Simulation summary

Calculations on AlZn$_{8}$Pt$_{6}$ (R$\bar{3}$, rhombohedral) with r2SCAN yield a theoretical band gap E$_{g}$ of 0.00 eV. Calculations on a (11$\bar{2}$0) slab of hexagonal ditantalum nitride (P$\bar{3}$1m, trigonal) (5.3 Å film) with N12 yield an electronic density of states near the Fermi level (within about 0.2 eV) of 0.944 states/eV per atom. Calculations on In2AlPSb2 (Pm) with PBEsol yield a formation energy per atom of -0.13 eV/atom. Calculations on a (11$\bar{2}$0) slab of ZnMn$_{2}$C (R$\bar{3}$m, rhombohedral) (4.2 Å film) with r2SCAN (remark: doubtful) yield an E$_{surf}$ of 2.04 J m⁻². With HSE06, we obtain for a (110) slab of FeTa$_{5}$ (P4/mmm, tetragonal) (9.0 Å film) a magnetic moment per atom of 0.11 μB/atom. With PBEsol, we obtain for B$_{2}$NP (Pmc2$_{1}$, orthorhombic) a formation energy per atom of -0.44 eV/atom. Calculations on Al$_{3}$Ag$_{4}$ (Immm, orthorhombic) with PBEsol+D3(BJ) yield an electronic density of states near the Fermi level (within about 0.2 eV) of 0.290 states/eV per atom. Calculations on Ta5Nb2Co6 (R-3m) with HSE06 yield an electronic density of states near the Fermi level (within about 0.4 eV) of 0.686 states/eV per atom. Calculations on Mn$_{4}$V$_{5}$Ti (P4/mmm, tetragonal) with PBEsol yield an electronic density of states near the Fermi level (within about 0.2 eV) of 0.526 states/eV per atom, a Voigt–Reuss–Hill shear modulus of 107.7 GPa, a Hill Young's modulus E$_{H}$ of 279.4 GPa, an elastic constant C$_{11}$ of 464.5 GPa, an elastic constant C$_{12}$ of 112.8 GPa and an elastic constant C$_{13}$ of 132.1 GPa. With PBEsol, we obtain for Co$_{3}$Fe$_{5}$ (I4/mmm, tetragonal) a volume per atom of 11.0 A^3/atom. Calculations on InTa$_{3}$ (P4/mmm, tetragonal) with r2SCAN+D3(BJ) yield a volume per atom of 18.4 A^3/atom. Calculations on Sn$_{3}$Ta$_{2}$SSe$_{9}$ (P3m1, trigonal) with rev-vdW-DF2 yield an electronic density of states near the Fermi level (within about 0.4 eV) of 0.303 states/eV per atom. With PBEsol, we obtain for a (110) slab of MoTiGe$_{4}$ (F222, orthorhombic) (6.4 Å film) (remark: doubtful) an electronic density of states near the Fermi level (within about 0.2 eV) of 0.523 states/eV per atom. With PBEsol, we obtain for a (010) slab of Pt$_{2}$KCsO$_{4}$ (Amm2, orthorhombic) (7.6 Å film) a work function Φ of 3.66 eV. With r2SCAN, we obtain for Al$_{3}$Pt$_{3}$PdLa (P2/m, monoclinic) a volume per atom of 17.7 A^3/atom. Calculations on Zr substituting for Hf in MgHfBi (I4/mmm) (1 in 10) with HSE06 yield an electronic density of states near the Fermi level (within about 0.4 eV) of 0.363 states/eV per atom.